Computed values

orthorhombic V₂O₅ (Pmmn) (applied [001]–[010] shear of +3%) was studied in LDA, where its electron band mass equals 2.51 m₀.
orthorhombic ordered RbZn₁.₅Cd₂.₅PAs₂ (Fmm2) was studied in r²SCAN, where its electron band mass equals 0.26 m₀.
marcasite FeS₂ (Pnnm) (+1.2% strain applied along the [010] axis) was studied in r²SCAN, where its electron band mass equals 1.54 m₀.
Within HSE06, tetragonal RbKSnCl₆ (rubidium potassium tin chloride) (I4̄) is found to have an electron band mass of 0.63 m₀.
monoclinic C₅H₁₀N₂Te₂ (C2/c) (pressurized to 6 GPa) was studied in HSE06+D3(BJ), where its electron band mass equals 0.96 m₀.
hexagonal Bi₂Si₃O₉ (P6₃/m) (under biaxial strain of -0.75% in the (101̄0) plane) was studied in r²SCAN, where its electron band mass equals 0.88 m₀.
Within LDA, monoclinic HfCl₄ (hafnium chloride) (P2/c) is found to have an electron band mass of 2.48 m₀.
15R-SiC (R3m) (+0.8% uniaxial strain along [1-100]) was studied in LDA, where its electron band mass equals 0.35 m₀. In the lab, unstrained SiC (15R, R3m) shows an electron mass of 1 m_e.